Calculations on CaMgAg in P-62m with r²SCAN, for the best-conducting or the mean polarisation (remark: above a zero of ε1 at 4.96 eV that is too damped to count) yield an energy of the lowest plasmon for the best-conducting or the mean polarisation of 9.12 eV.

With r²SCAN, for the best-conducting or the mean polarisation, we obtain for MgCuAl in Imma (remark: above a zero of ε1 at 0.70 eV that is too damped to count) an energy of the lowest plasmon for the best-conducting or the mean polarisation of 14.58 eV.